Computed values

At the HSE06 level, Ga on Al's site near the interface of Al2O3 on Al0.25Ga0.75N(0001) (1.7 Å into the amorphous Al2O3 from interface 1, the Ga face, (0001), of Al0.25Ga0.75N against Al2O3, at a site bonded to 5 O) (remark: one site in one model; a metastable level; this method missed its lab check) shows a transition level above valence band of Al0.25Ga0.75N (-1/-2) of 3.64 eV, a transition level below conduction band of Al0.25Ga0.75N (-1/-2) of 0.07 eV, a transition level above valence band of amorphous Al2O3 (-1/-2) of 4.00 eV and a transition level below conduction band of amorphous Al2O3 (-1/-2) of 1.43 eV. At the r²SCAN level, the recoil ejection of F from the surface of fluorinated alpha-Al2O3 (0001) with 15.3 bridge-bonded F/nm² (kick 50° from the outward normal at a random open azimuth to the outermost F, which has 2 F-Al bonds to the surface, 1.37 nm² cell at 0 K) (remark: not checked against measurements) shows a frozen-atom removal energy (to take neutral F far away with every atom frozen) of 7.85 eV.